Task: estimate the r²SCAN result for TiSnF6 [Fm-3m].
Answer: bulk elastic modulus 56 GPa

Task: estimate the r²SCAN+rVV10 result for Ba2HfAs3 [Cmcm, No. 63].
Answer: n(Ba 5p) per atom summed over filled states 6.0, Ba 5p-band center vs. E_F (occupied states) -13.92 eV, n(Hf 5d) per atom summed over filled states 3.0, n(As 4s) per atom summed over filled states 1.7, As 4s-band center vs. E_F (occupied states) -10.38 eV and n(As 4p) per atom summed over filled states 4.2